Computed values

[DFT (r2SCAN)] Sc3Sb3N2 [No. 164]: E_f = -1.19 eV/atom
[DFT (r2SCAN)] In3AgBa2 [No. 8], neutral missing In atom: total magnetic moment change ΔM upon vacancy formation = 0.29 μ_B